Simulation summary

We ran HSE06+BSE on C10H10O4S2 (P-1) and found that its lowest direct exciton binding energy is 1.336 eV and its index of refraction at 589 nm (excitons included) is 1.971.

We ran HSE06 on Mg₃BeSeTe₃ (Amm2, orthorhombic) and found that its m_e* is 0.26 m₀.

When Sc₄TeSe₅ (C2, monoclinic) (uniaxial strain ε = +3.6% along [100]) is calculated with HSE06, the a is 12.28 Å, the lattice parameter b is 6.764 Å, the c lattice constant is 7.501 Å, the mass density is 4.561 g/cm^3, the ⟨d_NN⟩ is 2.699 Å and the minimum distance from Te to its nearest neighbors is 2.871 Å.

When RaMoF6 (R-3m) is calculated with LMBJ, the largest local magnetic moment (spin contribution) is 1.812 μ_B.

We ran PBEsol on Sr3Zn6Ga3PbGe2 (Fmm2) and found that its density of electronic states g(E) within roughly 0.4 eV on either side of the Fermi level is 0.262 states/eV per atom.

We ran r2SCAN on VMnFe4 (F-43m) (on the lattice of VMoFe4) (remark: doubtful) and found that its ⟨d_NN⟩ is 2.505 Å and its mean bond length between the Mn site and its 16 nearest neighbours is 2.814 Å.

We ran r2SCAN on ZnCu₂Si₂ (C2/m, monoclinic) (-2% (001) biaxial strain) and found that its density of electronic states g(E) within roughly 0.2 eV on either side of the Fermi level is 0.262 states/eV per atom and its mean in-plane stress (negative in compression) is -2.001 GPa.

When La3CuTiS7 (P63) is calculated with SevenNet-0 (machine-learned potential), the formation energy from the elements is -1.77 eV atom⁻¹.

When Sn₆S₂PoTe₃ (C2/m, monoclinic) ([010] axis strained by +2.25%, remaining dimensions unchanged) is calculated with PBEsol, the elastic strain energy is 3.590 meV/atom and the longitudinal stress in uniaxial tension (+) or compression (−) is 1.730 GPa.

When Sr2AsBr (R-3m) (on the lattice of Sr2AsCl) is calculated with HISS, the calculated lowest direct band-gap energy E_dir is 2.428 eV, the harmonic mean of the directional hole effective masses is 0.652 m₀, the VRH shear modulus G is 22.73 GPa, the Hill-averaged Young's modulus is 56.96 GPa, the second-order elastic constant C11 is 76.08 GPa and the second-order elastic constant C12 is 23.35 GPa.

When SiH8 (I-4m2) (at 2 GPa) is calculated with G0W0+BSE, the lowest direct exciton binding energy is 1.792 eV, the E_X (lowest bright state) is 8.834 eV and the index of refraction at 589 nm (excitons included) is 1.623.

When Cd₄Se₂STe (Cm, monoclinic) is calculated with Stillinger-Weber (force field), the atomic volume is 28.4 Å³/atom.